First-principles data

brownmillerite-type La2Co2O5 was studied in r²SCAN+U shifted to the HSE06 gap, where its refractive index at long wavelengths equals 2.10, its electronic permittivity equals 4.40, its refractive index at 589 nm equals 2.16, its birefringence at long wavelengths equals 0.019, its birefringence at 589 nm equals 0.021 and its Abbe number equals 25.
calcium hexaluminate (CaAl12O19) [P6_3mc, #186] was studied in r²SCAN shifted to the HSE06 gap, where its refractive index at long wavelengths equals 1.71, its electronic permittivity equals 2.93, its refractive index at 589 nm equals 1.73, its birefringence at long wavelengths equals 0.007, its birefringence at 589 nm equals 0.007 and its Abbe number equals 77. Experimentally, CaAl12O19 (P63/mmc) has a refractive index of 1.7 (single crystal, approximate, 1-2% Nd).
At1 La1 Li2 O6 [R-3, #148] was studied in r²SCAN shifted to the HSE06 gap, where its refractive index at long wavelengths equals 1.96, its electronic permittivity equals 3.84, its refractive index at 589 nm equals 2.03, its birefringence at long wavelengths equals 0.032, its birefringence at 589 nm equals 0.035 and its Abbe number equals 17.
Within r²SCAN+rVV10 shifted to the HSE06 gap, NaC3H2O3N3·H2O [P-1, #2] is found to have a refractive index at long wavelengths of 1.66, an electronic permittivity of 2.74, a refractive index at 589 nm of 1.68, a birefringence at long wavelengths of 0.366, a birefringence at 589 nm of 0.394 and a Abbe number of 39.
Within r²SCAN shifted to the HSE06 gap, FrCuInF6 [Imma] is found to have a refractive index at long wavelengths of 1.48, an electronic permittivity of 2.20, a refractive index at 589 nm of 1.49, a birefringence at long wavelengths of 0.048, a birefringence at 589 nm of 0.052 and a Abbe number of 74.
Within r²SCAN shifted to the HSE06 gap, Sr6ZnOs2O12 [C2/m] is found to have a refractive index at long wavelengths of 2.20, an electronic permittivity of 4.86, a refractive index at 589 nm of 2.39, a birefringence at long wavelengths of 0.200, a birefringence at 589 nm of 0.376 and an onset of direct absorption at 1 per μm of 2.88 eV.
Ca3Ce2ThN6 [C2/m] was studied in r²SCAN shifted to the HSE06 gap, where its refractive index at long wavelengths equals 2.65, its electronic permittivity equals 7.02, its refractive index at 589 nm equals 2.98, its birefringence at long wavelengths equals 0.233, its birefringence at 589 nm equals 0.362 and its onset of direct absorption at 1 per μm equals 2.47 eV.
Ca2YPaO6 [R3] was studied in r²SCAN shifted to the HSE06 gap, where its refractive index at long wavelengths equals 1.88, its electronic permittivity equals 3.54, its refractive index at 589 nm equals 1.91, its birefringence at long wavelengths equals 0.016, its birefringence at 589 nm equals 0.016 and its Abbe number equals 44.
Within r²SCAN+U shifted to the HSE06 gap, Sr2FeWO6 [P21/c] is found to have a refractive index at long wavelengths of 2.20, an electronic permittivity of 4.86, a refractive index at 589 nm of 2.43, a birefringence at long wavelengths of 0.068, a birefringence at 589 nm of 0.238 and an onset of direct absorption at 1 per μm of 2.15 eV.
Within r²SCAN+rVV10 shifted to the HSE06 gap, As1 La1 O3 [R-3m, #166] is found to have a refractive index at long wavelengths of 1.86, an electronic permittivity of 3.47, a refractive index at 589 nm of 1.90, a birefringence at long wavelengths of 0.051, a birefringence at 589 nm of 0.056 and a Abbe number of 33.
Within r²SCAN shifted to the HSE06 gap, Cs4SrU3O12 [Im-3m] is found to have a refractive index at long wavelengths of 2.02, an electronic permittivity of 4.10, a refractive index at 589 nm of 2.09, a Abbe number of 21, an onset of direct absorption at 1 per μm of 3.77 eV and a theoretical onset above band gap of 0.11 eV.
Within r²SCAN shifted to the HSE06 gap, O5 Ru1 S1 [C2/c, #15] is found to have a refractive index at long wavelengths of 2.86, an electronic permittivity of 8.16, a birefringence at long wavelengths of 2.114, a birefringence at 589 nm of 4.648, an onset of direct absorption at 1 per μm of 2.30 eV and a theoretical onset above band gap of 0.14 eV.
Ca1 Mg2 Np1 O6 [R3, #146] was studied in r²SCAN shifted to the HSE06 gap, where its refractive index at long wavelengths equals 1.95, its electronic permittivity equals 3.80, its refractive index at 589 nm equals 1.99, its birefringence at long wavelengths equals 0.019, its birefringence at 589 nm equals 0.020 and its Abbe number equals 31.
Within r²SCAN shifted to the HSE06 gap, stannite CuZn2InS4 [I-42m, #121] is found to have a refractive index at long wavelengths of 2.44, an electronic permittivity of 5.97, a refractive index at 589 nm of 2.72, a birefringence at long wavelengths of 0.026, a birefringence at 589 nm of 0.090 and an onset of direct absorption at 1 per μm of 2.08 eV.
Ho3 Pu1 S8 Tl4 [R-3m, #166] was studied in r²SCAN+rVV10 shifted to the HSE06 gap, where its refractive index at long wavelengths equals 2.45, its electronic permittivity equals 6.01, its refractive index at 589 nm equals 2.57, its birefringence at long wavelengths equals 0.029, its birefringence at 589 nm equals 0.027 and its onset of direct absorption at 1 per μm equals 2.80 eV.
Within r²SCAN+U shifted to the HSE06 gap, Cs2 O12 Re1 U3 [R-3m, #166] is found to have a refractive index at long wavelengths of 2.06, an electronic permittivity of 4.23, a refractive index at 589 nm of 2.15, a birefringence at long wavelengths of 0.034, a birefringence at 589 nm of 0.027 and an onset of direct absorption at 1 per μm of 3.53 eV.